Simulation summary

CoAl [Pm-3m] (under a constant hydrostatic tension of 2 GPa, in tension along [111], other stresses relaxed, stress and strain counted from the hydrostatic state) was studied in DFT (PBEsol), where its true axial stress σt under 1% tensile strain equals 3.32 GPa, its true axial stress σt under 2.5% tensile strain equals 7.77 GPa, its true axial stress σt under 5% tensile strain equals 13.8 GPa, its true axial stress σt under 7.5% tensile strain equals 18.5 GPa, its true axial stress σt under 10% tensile strain equals 22.0 GPa and its true axial stress σt under 12.5% tensile strain equals 24.5 GPa.
Within RPBE, an ordered alloy with copper at a site fraction x = 1/16 on the ruthenium sublattice of ruthenium metal [P63/mmc] (electrically neutral P-6m2 cell of Ru15Cu, tensile test along [0001], fully relaxed apart from the imposed strain) is found to have a true axial stress σt under 15% tensile strain of 29.3 GPa and a true axial stress σt under 17.5% tensile strain of 28.8 GPa.